Simulation summary

Within RPBE//rev-vdW-DF2, the reaction 5 HfSi(s) + Si2Cl6(g) → 7/2 HfSi2(s) + 3/2 HfCl4(g) (remark: this method missed its lab check, putting depositions too far uphill) is found to have a ΔEel for the reaction of -2.02 eV, a Gibbs free energy of reaction at 200 °C and 1 bar partial pressure of each gas of -2.56 eV, a Gibbs free energy of reaction at 300 °C and 1 bar partial pressure of each gas of -2.65 eV and a Gibbs free energy of reaction at 400 °C and 1 bar partial pressure of each gas of -2.75 eV.